Crystal	Space group	Case	Method	Result	measured
orthorhombic LiBO2	Iba2, No. 45	no spin	r2SCAN+rVV10	density 2.26 g/cm³; cohesive energy 5.96 eV/atom	LiBO2 (P21/c): density 2.18 g/cm³
MoOCl3	P42/mnm	-	r2SCAN+rVV10	density 3.37 g/cm³; energy above competing phases 15 meV/atom; cohesive energy 3.96 eV/atom	MoOCl3 (monoclinic, P21/c): density 3.151 g/cm³ (single crystal, X-ray density, X-ray diffraction)